Calculated properties

Crystal, Space group, System, Method, Remark, Result, observed
RbK2ScBr6, R3, -, HSE06, -, volume per atom 39 Å³ per atom, -
ZrAuIn, Cmcm, -, PET-OMAD-S (machine-learned potential), -, volume per atom 20 Å³ per atom, -
Cd2HgZnS4, R3m, -, PET-MAD-S 1.6 (machine-learned potential), -, ΔE_f -0.7 eV atom⁻¹, -
NbRuAl2, P4/mmm, -, rev-vdW-DF2, without LO-TO splitting, highest phonon wavenumber at q = 0 (without LO–TO splitting) 355 cm⁻¹, -
SrPdCuGe2, I-4m2, at 12 GPa, r2SCAN, -, lowest optical phonon frequency at Γ (imaginary shown as negative) 64.88 cm⁻¹, -
Cs3KAu2P2, Pm, -, HSE06, -, volume per atom 34 Å³ per atom, -
NaAgLiSb, P63mc, -, HSE06, doubtful: the cell and its end members may not have kept one structure, mixing enthalpy with respect to P63/mmc Na2LiSb and P63/mmc Ag2LiSb -4.845 meV per atom, -
InAl4As2Sb3, Cm, "+2% [010] uniaxial strain, lateral dimensions fixed", PET-OMAD-S+D3(BJ) (machine-learned potential), without LO-TO splitting, highest phonon wavenumber at q = 0 (without LO–TO splitting) 342 cm⁻¹, -
FeGa2S4, P-42m, -, HSE06, not the ground state, magnetic moment 0.6 μ_B/atom, -
NaRa2O6Br, Fm-3m, -, r2SCAN, -, volume per atom 15 Å³ per atom, -
AuIn2, P4/mmm, lattice fixed to that of PdIn2, r²SCAN-L, doubtful, Fermi-surface average of v_F 10.40 10⁵ m/s, -
ScGaAu2O6, P2/m, -, r2SCAN, -, lowest optical phonon frequency at Γ (imaginary shown as negative) 43.03 cm⁻¹; ε_∞ (isotropic average) 6.141; directionally averaged long-wavelength refractive index 2.478, -
MgCd2Hg2Se5, I-4m2, under uniaxial strain of -3.6% in the [110] direction, HSE06, -, average transverse strain 1.507 %, -
hexagonal Fe2Ge, -, -, PBEsol, -, lowest optical phonon frequency at Γ (imaginary shown as negative) -126.8 cm⁻¹, -
TaVIr6Al4, I4/mmm, under uniaxial strain of +1.2% in the [001] direction, PBEsol, -, lattice parameter along the a axis 4.057 angstrom; c 20.16 angstrom; crystal density 14.94 g cm⁻³; ⟨d_NN⟩ 2.606 angstrom; shortest Al nearest-neighbour distance 2.578 angstrom; maximum distance from Al to its first-shell neighbors 2.588 angstrom, -
InBiCl6, P312, -, HSE06+D3, without LO-TO splitting, highest phonon wavenumber at q = 0 (without LO–TO splitting) 266 cm⁻¹, -
Sr2PtSe, P4/mmm, -, r2SCAN, doubtful: two programs disagree under PBEsol, crystal density 6.226 g cm⁻³, -
PdCuSc2, Fm-3m, lattice fixed to that of PdCuAl2, LDA, without LO-TO splitting, highest phonon wavenumber at q = 0 (without LO–TO splitting) 321 cm⁻¹, -
SnGe, P-6m2, +0.75% uniaxial strain along [0001], GFN1-xTB (tight binding), -, volume per atom 28 Å³ per atom, -
CsRbK2I4, P2/m, -, PBEsol, -, volume per atom 47 Å³ per atom, -
Cs2Au2Zn2Te3Se, Cm, -, PBEsol, -, volume per atom 32 Å³ per atom, -
Ti4Pt4Ge3Si, Pmm2, -, r2SCAN, -, directionally averaged hole effective mass (harmonic mean) 0.634 m_0, -
ScZrZn6, P-6m2, lattice fixed to that of YZrZn6, r2SCAN, -, ⟨d_NN⟩ 2.743 angstrom; avg. NN distance at the Sc site (12 neighbors) 2.933 angstrom, -
Fr2Na3Br5, C2/m, -, PET-MAD-S 1.6 (machine-learned potential), -, ΔE_f -1.9 eV atom⁻¹, -
V7Pt, Im-3m, -, r2SCAN, -, resistivity ρ at 300 K 22 micro-ohm cm, -
B4N2PAs, P3m1, under 12 GPa pressure, LDA, -, volume per atom 9 Å³ per atom, -
AuSnSb, F-43m, -, AM05, -, volume per atom 25 Å³ per atom, -
Ni2Ga2Sn, P-3m1, biaxially strained by -4.5% in the (0001) plane, PBEsol, -, volume per atom 14 Å³ per atom, -
Hf3ZrO8, P-43m, -, r2SCAN, doubtful, directionally averaged hole effective mass (harmonic mean) 1.185 m_0, -
LiAgGa2Te4, I-4, -, PET-OMAD-S (machine-learned potential), -, ΔE_f -0.4 eV atom⁻¹, -
Cu2ZnSiS4, Pmn21, "+2.25% [001] uniaxial strain, lateral dimensions fixed", AM05, -, calculated energy gap 1.5 eV, "unstrained Cu2ZnSiS4 (orthorhombic wurtz-stannite, Pmn21): optical gap 3.25 eV (optical band edge)"
MgYSn2, I4/mmm, -, PBEsol, without LO-TO splitting, highest phonon wavenumber at q = 0 (without LO–TO splitting) 230 cm⁻¹, -